Calculated properties

In<sub>7</sub>Pd<sub>16</sub>Zr<sub>6</sub>(1 1 0) surface [Fm-3m]; DFT (r2SCAN); γ<sub>surf</sub> 1.2 J/m^2
In<sub>6</sub>Rh<sub>3</sub>Te(1 0 0) surface [Fmm2]; DFT (r2SCAN); γ<sub>surf</sub> 0.9 J/m^2